Computed values

formula  case  functional  remark  energy of the crystal that it was cut from relative to the bulk rutile (P42/mnm) phase [meV per cation]
(100) slab in vacuum with 2 cation layers cleaved from bulk α-PbO$_{2}$-type TiO$_{2}$ (space group Pbcn)  4.5 x 5.5 x 4.9 Å reference cell for hkl, uncovered surfaces  PBEsol on r²SCAN+rVV10 geometries  not checked against measurements; these methods wrongly put other TiO2 phases below rutile  -23.0